[r2SCAN] Ga2Rh5Si (Pbam): formation energy = -0.68 eV atom⁻¹
[r²SCAN+rVV10] CH6Br3HgP (P1): formation energy = -0.33 eV atom⁻¹
[r²SCAN+rVV10] FSe2 (P1): formation energy = -0.64 eV atom⁻¹
[r2SCAN] LaMgPd4Sn2 (R-3m): formation energy = -0.75 eV atom⁻¹
[r2SCAN] Mg5Sn6Y4 (Cmc2_1): formation energy = -0.57 eV atom⁻¹
[r2SCAN] CsRb3Zn2Pb2 (Pm): formation energy = -0.21 eV atom⁻¹
[r²SCAN+rVV10] CaIn2SnBr6 (R3): formation energy = -1.18 eV atom⁻¹
[r2SCAN] DyInPt2 (P6_3/mmc): formation energy = -1.10 eV atom⁻¹
[r2SCAN] cobalt monogermanide (P6/mmm): formation energy = -0.06 eV atom⁻¹
[r2SCAN] Ni6SrZn6 (Immm): formation energy = -0.18 eV atom⁻¹
[r2SCAN] UV2O8 (Pnma): formation energy = -2.78 eV atom⁻¹
[r²SCAN+U+rVV10] Cs2WBr2F4 (I4/mmm): formation energy = -2.46 eV atom⁻¹